DFT results

formula  space group  theory  calculated E_gap [eV]
Mg₄In₅  Cmmm, orthorhombic  r2SCAN+rVV10  0.00